Simulation summary

amorphous HfO2 film surface with an areal OH density of 6.7/nm², tetrakis(dimethylamido)hafnium adsorbed on a full inhibitor layer of octylphosphonic acid (bound by OctPO3H2 + OH* → PC8H17O3* + H* + H2O; 5.0 per nm²), A = 1.19 nm², P = 10 Pa | transition-state theory on rev-vdW-DF2//r2SCAN+rVV10 (remark: not checked against measurements; one patch of a glass that a learned potential made; the reference layer relaxed to a lower form; with estimated vibrations) | common logarithm of the fraction of sites occupied by the intact molecule at equilibrium at 250 °C, disregarding reactions: -11.0
amorphous SiO2 with 4.1 OH per nm², reaction O-H* + Co(iPr-amd)2 → O-Co(iPr-amd)* + HiPr-amd (Co(iPr-amd)2 = bis(N,N'-diisopropylacetamidinato)cobalt) at a full inhibitor layer of (dimethylamino)trimethylsilane (bound by SiMe3(NMe2) + H* → SiC3H9* + C2H7N; 2.8 per nm²), 1.45 nm² cell | HSE06-D3(BJ)//r2SCAN+rVV10 (remark: not checked against measurements; one patch of a glass that a learned potential made; the slab has a lower form) | overall reaction energy, separated reactants to separated products: 0.81 eV
bare Ru(0001) surface, reaction [C2H3O2]* + Ru(acac)2(CO)2 → [C2H3O2]Ru(acac)2(CO)* + CO (Ru(acac)2(CO)2 = bis(acetylacetonato)dicarbonylruthenium) at a full inhibitor layer of acetic acid (bound by AcOH → C2H3O2* + ½ H2; 7.6 per nm²), A = 1.57 nm², P = 10 Pa | transition-state theory on optB88-vdW//r2SCAN+rVV10 (remark: not checked against measurements; with estimated vibrations) | EA (Arrhenius) for volatile product desorption at 250 °C: 0.43 eV | base-10 logarithm of the product desorption rate constant in s⁻¹ at 250 °C: 11.3
TiN (100), bare, reaction Ru(cymene)(chd) → Ru(cymene)* + chd* (Ru(cymene)(chd) = (1,3-cyclohexadiene)(p-cymene)ruthenium) at a full inhibitor layer of acetylacetone (enol) (bound by Hacac → C5H7O2* + ½ H2; 3.4 per nm²), less one molecule per cell,, in-plane cell area 1.78 nm² | r2SCAN+rVV10 (remark: not checked against measurements; from a constrained structure, not a true saddle; its electronic state is in doubt) | reaction barrier from the adsorbed state: 4.88 eV